Formula; Symmetry; Method; Remark; Highest zone-center phonon frequency [cm⁻¹]
In3Ga2Sb4As; I-4m2; PET-OMat-S (machine-learned potential); without LO-TO splitting; 203
Hg4Sn2S3Te3; P3m1; PET-MAD-S 1.6 (machine-learned potential); without LO-TO splitting; 185